First-principles data

BaNa4O3 [R-3m] / r²SCAN / magnetic moment 0.00 Bohr magnetons per atom
B2 MgLu / r²SCAN / magnetic moment 0.00 Bohr magnetons per atom
FePrSi [P4/nmm] / r²SCAN (remark: 4f moments left out) / magnetic moment 0.00 Bohr magnetons per atom
YNaO2 [C2/c] / r²SCAN / magnetic moment 0.00 Bohr magnetons per atom
YEu2O4Br [R-3m] / r²SCAN (remark: the magnetic order is undecided) / magnetic moment 1.50 Bohr magnetons per atom
CaLa2TiO6 [P21/c] / r²SCAN / magnetic moment 0.00 Bohr magnetons per atom
RhLaS [P213] / GGA-PBE / magnetic moment 0.00 Bohr magnetons per atom
AlZrOs2 [Fm-3m] / r²SCAN / magnetic moment 0.00 Bohr magnetons per atom